* CuFeCrO4 in P4122: r2SCAN+U electron density-of-states effective mass 0.92 m0, Nc at room temperature 2.2e+19 per cm³, spacing of the two lowest conduction bands in the spin channel of the CBM 0.03 eV, separation between the spin-up and spin-down conduction band minima 1.02 eV, effective mass of holes 8.7 m0, DOS effective mass m*_DOS (holes) 4.9 m0
* lutetium oxyiodide in #129: r2SCAN shifted to the HSE06 gap + spin-orbit coupling lowest photon energy with direct absorption coefficient α_dir ≥ 1 μm⁻¹ 4.60 eV, calculated absorption onset relative to the band gap 0.61 eV, lowest photon energy with direct absorption coefficient α_dir ≥ 10 μm⁻¹ 5.11 eV, direct optical absorption coefficient α at λ = 589 nm 0.00 per μm, maximum theoretical PV efficiency for a 0.5-micrometer-thick absorber (direct absorption only) 0.0 %
* RbFrI2 in #166: r2SCAN+rVV10 hole effective mass mh* in the (001) plane 2.6 m0, m*h,∥c 2.8 m0
* BiAu2Sr2 in #65: r2SCAN+rVV10 formation enthalpy -0.87 eV per atom
* C15H18ClNO in #4: r2SCAN+rVV10 energy above the ground-state hull 185 meV per atom, cohesive energy 4.76 eV per atom, mass density 1.36 g cm⁻³
* ordered Hg0.25Zn0.75CO3 in #155: DFT (r2SCAN) average electron effective mass 0.80 m0
* AlIn4AgSe8 in #111: r2SCAN+rVV10 distance between the nearest aluminum and selenium atoms 2.41 Å, distance between the nearest indium and selenium atoms 2.56 Å, distance between the nearest silver and selenium atoms 2.63 Å
* AgYSrBr6 in #163: r2SCAN+rVV10 mean atomic volume 32.6 Å3/atom
* Sr2(Cl2)(SeO4)2 in C2/m: r2SCAN + spin-orbit coupling valence-band spin splitting 0.00 meV, valence-band spin-splitting strength αv 0.00 eV Å, conduction-band spin splitting 0.00 meV, conduction-band spin-splitting constant α 0.00 eV Å
* RbFrTe2 in #62: r2SCAN+rVV10 mean atomic volume 50.9 Å3/atom
* TlZnSm in #194: DFT (r2SCAN) Zn-site Vzz 5.70 ×10²¹ V/m², zinc electric field gradient (EFG) asymmetry parameter 0.00, Zn NQCC (absolute value) 16.8 MHz, highest Zn NQR frequency 5.04 MHz, Tl-site Vzz 12.5 ×10²¹ V/m², thallium electric field gradient (EFG) asymmetry parameter 0.00
* TcMnO4Br in #12: r2SCAN+U shifted to the HSE06 gap long-wavelength refractive index 2.09, optical permittivity ε_opt 4.37, n(589 nm) 2.37, birefringence in the long-wavelength limit 0.031, Δn(589 nm) 0.147, lowest photon energy with direct absorption coefficient α_dir ≥ 1 μm⁻¹ 2.18 eV
* RbSc(SeO3)2 in P63mc: DFT (r2SCAN) B/G ratio 1.61, speed of sound (longitudinal) 4.35 km/s, vt 2.54 km/s, average sound speed v_avg 2.82 km/s, Debye characteristic temperature 327 K, minimum lattice thermal conductivity 0.80 W m⁻¹ K⁻¹
* Zr4C3N in #166: DFT (r2SCAN) Fermi-level DOS projected onto Zr 4d orbitals (per eV per Zr atom) 0.18, Fermi-level DOS projected onto C 2p orbitals (per eV per C atom) 0.090, Fermi-level DOS projected onto N 2p orbitals (per eV per N atom) 0.070
* Mo3Te2Se4 in P-6m2: r2SCAN+rVV10 shifted to the HSE06 gap refractive index at 589 nm (E ⊥ c) 4.51, nc(589 nm) 3.65
* Ca4Al6CrO16 in I-4: r2SCAN shifted to the HSE06 gap long-wavelength refractive index 1.65, optical permittivity ε_opt 2.73, n(589 nm) 1.68, birefringence in the long-wavelength limit 0.001, Δn(589 nm) 0.002, V-number 31